First-principles data

Compound & Functional & Remark & Activation energy from the adsorbed reactant [eV] \\
\hline
CH$_{3}$NH$_{2}$_ads → CH$_{2}$NH$_{2}$_ads + H_ads on silicon-terminated NbSi$_{2}$(10$\bar{1}$2) & rev-vdW-DF2 & this method missed its lab check; the surface itself rearranges & 1.30 \\